Calculated properties

compound  space group  method  remark  formation energy [eV per atom]  measured
Cr7NiMo8B8  Cm  DFT (r2SCAN)  -  -0.22  -
Cd2MgSSe2  Imm2  hybrid DFT (HSE06)  -  -1.00  -
Ga2Pd3Mg3  Cmcm  hybrid DFT (HSE06)  doubtful: it includes the strain energy of another functional's geometry  -0.68  -
SnAg2MgSe4  I-42m  DFT (r2SCAN)  -  -0.58  -
YNi2In  P63/mmc  rMS-RPBEl  doubtful: it includes the strain energy of another functional's geometry  -0.40  -
wurtzite AlAs  -  PET-OMAD-S (machine-learned potential)  -  -0.43  AlAs (F-43m): formation enthalpy -116.3 kJ/mol (298.15 K)
AlOCl  Pca21  r2SCAN+rVV10  -  -2.66  AlOCl (orthorhombic): formation enthalpy -793.3 kJ/mol (298 K)
Ni2LaSbN  Cmcm  hybrid DFT (HSE06)  doubtful: it includes the strain energy of another functional's geometry  -0.67  -